Simulation summary

non-crystalline In–Ga–Zn oxide with [In]:[Ga]:[Zn] = 1:2:1, pristine, quenched model 7 | HSE06 ΔSCF on r2SCAN geometries (remark: such values missed their lab check; a learned potential made the glass) | shift in mean XPS binding energy difference (O 1s − In 3d), referenced to crystalline In2O3: 0.26 eV | shift in the mean binding-energy separation (O 1s minus Ga 2p) with respect to crystalline β-Ga2O3: -0.16 eV | shift in mean XPS binding energy difference (O 1s − Zn 2p), referenced to crystalline ZnO: -0.18 eV
amorphous In-Ga-Zn oxide (In:Ga:Zn = 5:1:3), defect-free, quenched sample 5 | r2SCAN ΔSCF (remark: such values missed their lab check; a learned potential made the glass) | shift in mean XPS binding energy difference (O 1s − In 3d), referenced to crystalline In2O3: 0.03 eV | shift in the mean binding-energy separation (O 1s minus Ga 2p) with respect to crystalline β-Ga2O3: -0.32 eV | shift in mean XPS binding energy difference (O 1s − Zn 2p), referenced to crystalline ZnO: -0.40 eV
amorphous In-Ga-Zn oxide (In:Ga:Zn = 5:1:6), defect-free | HSE06 ΔSCF on r2SCAN geometries (remark: such values missed their lab check; a learned potential made the glass) | change in the mean O 1s − In 3d binding-energy difference relative to crystalline In2O3, highest of 7 quenched samples: 0.00 eV | sample-to-sample variation (1σ) of the shift in the average O 1s minus In 3d binding-energy separation for 7 quenched samples: 0.04 eV | ΔΔE_B(O 1s − Zn 2p), atom-averaged, relative to crystalline ZnO, mean over 7 quenched samples: -0.43 eV | lowest value over 7 quenched samples of the change in the mean O 1s less Zn 2p binding-energy difference relative to crystalline ZnO: -0.55 eV | change in the mean O 1s − Zn 2p binding-energy difference relative to crystalline ZnO, highest of 7 quenched samples: -0.31 eV | sample-to-sample variation (1σ) of the shift in the average O 1s minus Zn 2p binding-energy separation for 7 quenched samples: 0.08 eV